* As4Se3S3, sheet: PBEsol (remark: doubtful: it relaxed to a cell whose proportions differ from the given one's by over 8%) ionization potential 5.36 eV